Computed values

Formula, Symmetry, Case, Theory, Remark, Result
tetragonal Al1 Cd2 Cu5, "I4/mmm, #139", -, r2SCAN+SOC, -, mean atomic volume 13.9 Å3/atom
hexachlorobenzene (C6Cl6), -, -, HSE06+D3, -, density 1.961 g/cm3; ⟨dNN⟩ 1.547 angstrom; unit-cell parameter a 8.199 angstrom; lattice parameter b 3.933 angstrom; c 16.80 angstrom; conventional-cell β 117.1 deg
MgZn5Se6, P3m1, -, PBE0@PBE, -, calculated band gap 3.20 eV
WSeTe, P-1, P-1 order, MACE-MPA-0 (machine-learned potential), doubtful: it includes the strain energy of another functional's geometry, E − E(C2/m ordering) 37.19 meV/atom
triclinic Bi1 P4 Sb3 Se4, "P1, #1", -, rVV10, -, calculated direct band gap 0.561 eV
rhombohedral Rh4 Y1 Zn1 Zr2, "R-3m, #166", -, LDA, doubtful: it includes the strain energy of another functional's geometry, formation enthalpy -0.74 eV/atom
Au2GeSe3, Imm2, -, LDA, doubtful: it includes the strain energy of another functional's geometry, formation enthalpy 0.00 eV/atom
orthorhombic ordered CuTe0.5S0.5, "Cmc21, #36", -, r2SCAN, -, mean density of states in a window of roughly ±0.2 eV centred on EF 0.207 states/eV per atom
rhombohedral Bi2 Ga4 In1 P3, "R3m, #160", -, PBEsol, -, mean atomic volume 25.5 Å3/atom
orthorhombic Al1 Pd5, "Pmmn, #59", -, PBEsol, -, bulk modulus B0 197 GPa
monoclinic F8 Ge2 Zr1, "C2/m, #12", -, rev-vdW-DF2, -, mean atomic volume 15.7 Å3/atom
tetragonal Al1 Fe3 Ti2, "P4/mmm, #123", -, HSE06, -, mean density of states in a window of roughly ±0.2 eV centred on EF 0.355 states/eV per atom